Calculated properties

Sr-Au-In compound SrAuIn2 (space group P21/m, monoclinic) by r2SCAN → interband ε2 (3 eV) 11, interband ε2 (5 eV) 4.1
In3Au2IrZr2Hf (space group Amm2, orthorhombic) by r2SCAN → interband ε2 (3 eV) 12, interband ε2 (5 eV) 9.7